DFT results

Crystal; Space group; Theory; Strongest infrared line [cm-1]; Strongest infrared line's intensity [km/mol]; Total infrared intensity [km/mol]; Highest polar longitudinal frequency [cm-1]
Al2SnTe; I-42d; r2SCAN+rVV10 and r2SCAN; 279; 297; 929; 351